r2SCAN+rVV10 run on tetragonal ZrFr4Se4 (I-42m) finished: formation energy = -1.5 eV/atom
r2SCAN+rVV10 run on rhombohedral HfBa4S6 (R-3c) finished: formation energy = -2.4 eV/atom
r²SCAN run on tetragonal Ga2Mg4Ca (P42/mnm) finished: formation energy = -0.2 eV/atom
r²SCAN run on orthorhombic Au2MgCa6 (Immm) finished: formation energy = -0.4 eV/atom
r²SCAN run on Sc2MgPt4Ga (P4/mmm) finished: formation energy = -1.1 eV/atom
r2SCAN+rVV10 run on monoclinic GaZn2NaBr6 (C2/c) finished: formation energy = -1.0 eV/atom
r2SCAN+rVV10 run on KAsBr4 (C2/c) finished: formation energy = -1.0 eV/atom
r2SCAN+U+rVV10 run on tetragonal WCs3Cl7 (P4/mbm) finished: formation energy = -1.8 eV/atom
r²SCAN run on orthorhombic Na2PH (Cmcm) finished: formation energy = -0.4 eV/atom
r²SCAN run on tetragonal CuLaGeN (P4/nmm) finished: formation energy = -0.9 eV/atom
r²SCAN run on monoclinic AlCuSr (C2/m) finished: formation energy = -0.2 eV/atom
r²SCAN run on La10Ge3Bi3 (P-62m) finished: formation energy = -0.9 eV/atom
r2SCAN+rVV10 run on monoclinic CuLa2Te4 (P21) finished: formation energy = -1.4 eV/atom
r²SCAN run on TiNi4Ga3 (P4/mmm) finished: formation energy = -0.4 eV/atom
r²SCAN run on hexagonal ZrMg7 (P-6m2) finished: formation energy = 0.1 eV/atom
r2SCAN+rVV10 run on monoclinic InTlK2I4 (P2/m) finished: formation energy = -1.1 eV/atom
r²SCAN run on monoclinic SnPtSr2 (P21/m) finished: formation energy = -0.8 eV/atom
r2SCAN+rVV10 run on monoclinic C19H16O2 (P21) finished: formation energy = -0.1 eV/atom
r²SCAN run on monoclinic AmKO4 (C2/c) finished: formation energy = -1.9 eV/atom
r²SCAN run on cubic AmCuF6 (Fm-3m) finished: formation energy = -2.9 eV/atom
r²SCAN run on tetragonal AgY2O2 (I4/mmm) finished: formation energy = -2.6 eV/atom
r²SCAN run on orthorhombic Zn5MgCa6 (Cmmm) finished: formation energy = -0.2 eV/atom
r²SCAN run on rhombohedral Ni15Mn2Y2 (R-3m) finished: formation energy = -0.2 eV/atom
r2SCAN+rVV10 run on monoclinic InKCs2Br6 (P21/c) finished: formation energy = -1.7 eV/atom